Task: estimate the HSE06 with spin–orbit coupling result for free holes in Ag2Zn2TeO6 [#12].
Answer: Seebeck coefficient (1e+18 cm⁻³ doping, 300 K) 617 μV K⁻¹, Seebeck coefficient (1e+19 cm⁻³ doping, 300 K) 419 μV K⁻¹, Seebeck coefficient (1e+20 cm⁻³ doping, 300 K) 224 μV K⁻¹ and Seebeck coefficient (1e+21 cm⁻³ doping, 300 K) 66 μV K⁻¹

Q: What does r²SCAN with spin–orbit coupling give for holes in Ca3LaRhO6 [R-3c]?
A: The Seebeck coefficient (1e+18 cm⁻³ doping, 300 K) is 720 μV K⁻¹, the Seebeck coefficient (1e+19 cm⁻³ doping, 300 K) is 522 μV K⁻¹, the Seebeck coefficient (1e+20 cm⁻³ doping, 300 K) is 324 μV K⁻¹ and the Seebeck coefficient (1e+21 cm⁻³ doping, 300 K) is 131 μV K⁻¹.